Formula; Space group; Case; Functional; Defect formation enthalpy ΔHf [eV]
MgPb2Se3; P-3m1; neutral vacancy on the Se sublattice (V_Se) (site 3 of 4), 48-atom host supercell, chemical potentials taken from the elemental phases; PBEsol; 1.9